First-principles data

interstitial In near the interface of amorphous Al2O3 on amorphous InGa3Zn2O8, 2.8 Å into the amorphous InGa3Zn2O8 from interface 1, bonded to 6 O at charge +3, bonded to 1 Ga + 3 O at charge +1 | DFT-r2SCAN (remark: one site in one model; shallow levels aren't counted; includes a wider rearrangement of the stack) | Fermi-level-independent charge state in the band gap of amorphous InGa3Zn2O8 3 e